HCl + Ga(OH)2(OGaCl2(H2O))(H2O) = GaCl3(H2O) + Ga(OH)3(H2O) (aqueous, left to right), in pure water, 1 M undissociated molecules, continuum solvation only / ωB97M-V/SMD//B3LYP-D4 (remark: checked against only a few measurements) / Gibbs energy of reaction at 25 °C -19.4 kJ/mol / electronic energy of reaction -10.0 kJ/mol
aq. reaction producing CH3COOH + Si(NH2)3(OSiH3) from CH3C(O)OOH + Si(NH2)3(SiH3), in pure water, 1 M undissociated molecules, continuum solvation only / ωB97M-V/SMD//B3LYP-D4 (remark: checked against only a few measurements) / Gibbs energy of reaction at 25 °C -550.7 kJ/mol / electronic energy of reaction -564.7 kJ/mol